TlGa3AlAs5 (R3m, rhombohedral), with the lattice vectors of TlGa3AlP5 by HSE06 → calculated Eg^dir 0.946 eV
Cs2CuAlCl6 (Fm-3m, cubic) by PBE+U → calculated Eg^dir 1.852 eV
ordered Cd0.5Zn0.5S (P3m1, trigonal), under uniaxial strain of +2% in the [0001] direction, other dimensions fixed by GLLB-SC → calculated Eg^dir 2.575 eV
ordered Sn0.5Ge0.5S0.25Se1.75 (Cm, monoclinic), under uniaxial strain of +3% in the [001] direction by SCAN (remark: doubtful: the gap is so narrow that the bands may be crossed or inverted) → calculated Eg^dir 0.273 eV